{"compound": "the gas-phase ligand exchange MoH(O)2Cl + BH3 → MoH2(O)2 + BH2Cl", "method": "ωB97X-D3(BJ)", "Mo–H internuclear separation for the new bond in the first-listed product [angstrom]": 1.72, "Mayer bond order of the new Mo-H bond in the first product": 0.94, "Hirshfeld atomic charge of molybdenum in product 1 [e]": 0.86}